Simulation summary

At the r2SCAN level, NbAl3 [I4/mmm] (D022 structure, in tension along [110], other stresses relaxed) shows a shortest Nb–Al bond length at peak stress among bonds present in the unstrained crystal of 2.68 angstrom, a max. Nb-Al interatomic distance at max. stress (zero-strain neighbor list) of 3.25 angstrom, a min. Al-Al distance at max. stress (neighbors defined at zero strain) of 2.68 angstrom and a maximum Al-Al distance at maximum stress among pairs that are neighbors at zero strain of 3.25 angstrom.